Calculated properties

Task: estimate the r2SCAN result for a neutral missing sodium atom in AlH6NaRb2 (#225) (40-atom host supercell).
Answer: mean outward displacement of first-shell atoms from the defect site 0.073 Å and maximum atomic displacement in the host lattice 0.095 Å

Task: estimate the r2SCAN result for neutral arsenic on the nickel site (4-fold site) in As4IrNi3Y2 (#115) (30-atom host supercell).
Answer: mean outward displacement of first-shell atoms from the defect site 0.307 Å and maximum atomic displacement in the host lattice 0.495 Å

Q: What does r2SCAN give for a neutral missing indium atom (next to 2 As, 1 P and 1 Sb) in As6In8PSb (#25) (32-atom host supercell)?
A: The mean outward displacement of first-shell atoms from the defect site is -0.650 Å and the maximum atomic displacement in the host lattice is 2.355 Å.

Task: estimate the r2SCAN result for a neutral missing sodium atom (site 2 of 2) in Cl6MoNa3 (#163) (40-atom host supercell).
Answer: mean outward displacement of first-shell atoms from the defect site 0.004 Å and maximum atomic displacement in the host lattice 0.156 Å

Q: What does r2SCAN give for neutral gold on the niobium site in AuNbTi (#129) (24-atom host supercell)?
A: The mean outward displacement of first-shell atoms from the defect site is 0.021 Å and the maximum atomic displacement in the host lattice is 0.067 Å.

Q: What does r2SCAN give for a neutral missing oxygen atom in Al2La6O (#225) (36-atom host supercell)?
A: The mean outward displacement of first-shell atoms from the defect site is -0.092 Å and the maximum atomic displacement in the host lattice is 0.092 Å.

Q: What does r2SCAN give for a neutral Fe vacancy in FePd6Al (P4/mmm) (32-atom cell)?
A: The mean outward displacement of first-shell atoms from the defect site is 0.013 Å and the maximum atomic displacement in the host lattice is 0.024 Å.

Q: What does r2SCAN give for a neutral Mn-on-In antisite in Mn2InTaO6 (R3) (40-atom cell)?
A: The mean outward displacement of first-shell atoms from the defect site is 0.023 Å and the maximum atomic displacement in the host lattice is 0.323 Å.

Task: estimate the r2SCAN result for a neutral Ga vacancy (site 1 of 3) in Ba2Ga3Si (P-6m2) (24-atom cell).
Answer: mean outward displacement of first-shell atoms from the defect site 0.142 Å and maximum atomic displacement in the host lattice 0.142 Å

Task: estimate the r2SCAN result for a neutral missing carbon atom (site 2 of 3) in C5Hf8N3 (#166) (32-atom host supercell).
Answer: mean outward displacement of first-shell atoms from the defect site 0.049 Å and maximum atomic displacement in the host lattice 0.050 Å

Q: What does r2SCAN give for a neutral Cu vacancy in BaCuPS4 (I-4) (28-atom cell)?
A: The mean outward displacement of first-shell atoms from the defect site is -0.046 Å and the maximum atomic displacement in the host lattice is 1.227 Å.

Task: estimate the r2SCAN result for a neutral Cu vacancy in YScCu (P4/nmm) (24-atom cell).
Answer: mean outward displacement of first-shell atoms from the defect site -0.020 Å and maximum atomic displacement in the host lattice 0.118 Å

Q: What does r2SCAN give for a neutral missing aluminum atom (site 2 of 6) in Al3PSb2 (#156) (36-atom host supercell)?
A: The mean outward displacement of first-shell atoms from the defect site is -0.014 Å and the maximum atomic displacement in the host lattice is 0.526 Å.

Q: What does r2SCAN give for a neutral missing arsenic atom (4-fold site) in Ag4As3Ba2Sb (#115) (30-atom host supercell)?
A: The mean outward displacement of first-shell atoms from the defect site is 0.102 Å and the maximum atomic displacement in the host lattice is 0.151 Å.

Task: estimate the r2SCAN result for a neutral missing nitrogen atom (next to 1 Nb, 1 Ta and 4 Zr) in N8Nb3TaZr4 (#38) (32-atom host supercell).
Answer: mean outward displacement of first-shell atoms from the defect site 0.019 Å and maximum atomic displacement in the host lattice 0.075 Å

Task: estimate the r²SCAN+D3(BJ) result for a neutral missing tellurium atom (next to 1 Hf and 2 Zr) in Hf3S5Te3Zr (#6) (24-atom host supercell).
Answer: mean outward displacement of first-shell atoms from the defect site 0.029 Å and maximum atomic displacement in the host lattice 0.107 Å

Task: estimate the r2SCAN result for a neutral missing phosphorus atom (site 3 of 4) in BGa3In4P8 (#3) (32-atom host supercell) (remark: doubtful: the result may have an error that comes from the set-up or the analysis).
Answer: mean outward displacement of first-shell atoms from the defect site 0.520 Å

Task: estimate the r2SCAN result for a neutral missing oxygen atom (2-fold site) in BaK2MnO8V2 (#164) (28-atom host supercell).
Answer: mean outward displacement of first-shell atoms from the defect site 0.156 Å and maximum atomic displacement in the host lattice 0.237 Å

Task: estimate the r2SCAN result for a neutral missing calcium atom in Au3Ca2SnZn4 (#115) (30-atom host supercell).
Answer: mean outward displacement of first-shell atoms from the defect site -0.008 Å and maximum atomic displacement in the host lattice 0.089 Å

Task: estimate the r2SCAN result for a neutral missing scandium atom in Hf2N4ScZr (#10) (32-atom host supercell).
Answer: mean outward displacement of first-shell atoms from the defect site 0.092 Å and maximum atomic displacement in the host lattice 0.105 Å

Task: estimate the PBEsol result for a neutral La-on-Zn antisite in La4Zn2In (R-3m) (28-atom cell).
Answer: mean outward displacement of first-shell atoms from the defect site 0.093 Å and maximum atomic displacement in the host lattice 0.310 Å

Task: estimate the r2SCAN result for a neutral missing calcium atom in Ca2LaMg3 (#123) (72-atom host supercell).
Answer: mean outward displacement of first-shell atoms from the defect site -0.449 Å and maximum atomic displacement in the host lattice 0.453 Å

Q: What does r2SCAN give for a neutral missing tin atom in FeRuSnZr (#216) (32-atom host supercell)?
A: The mean outward displacement of first-shell atoms from the defect site is -0.052 Å and the maximum atomic displacement in the host lattice is 0.081 Å.

Q: What does PBEsol give for a neutral Mn vacancy in Mn2Fe3Ni5 (P2/m) (30-atom cell) (remark: doubtful)?
A: The mean outward displacement of first-shell atoms from the defect site is -0.024 Å and the maximum atomic displacement in the host lattice is 0.154 Å.